compound	system	functional	remark	barrier to beryllium migration by an interstitial or interstitialcy mechanism along [-101] [eV]	barrier to beryllium migration by an interstitial or interstitialcy mechanism along [1-21] [eV]
Be diffusion along the coincidence interface of Rh(111) with Al-terminated α-Al<sub>2</sub>O<sub>3</sub>(0001)	3:1 lattice match, 30° rotation, strains of -2.2% and -2.2% in Al<sub>2</sub>O<sub>3</sub>	DFT (PBEsol)	the same calculation in r2SCAN missed its lab check; an idealized interface; the cell's two interfaces act on each other across the thin layer	1.53	1.53